Computed values

- TiMo2NbS8 (space group No. 44), neutral point defect O_i, periodic cell with 24 atoms: r²SCAN near-Fermi-level density of states (DOS, window half-width ≈ 0.4 eV) 0.161 states/eV per atom, near-E_F spin polarization -6.68 %, total spin moment per cell 1.905 Bohr magnetons, largest local spin magnetic moment μ_spin 0.407 Bohr magnetons
- Hf3TiTa4Si4 (space group No. 38): SG4 near-Fermi-level density of states (DOS, window half-width ≈ 0.4 eV) 0.500 states/eV per atom, enthalpy of mixing ΔH_mix from the I4/mmm end members TiTaSi and HfTaSi 8.943 meV per atom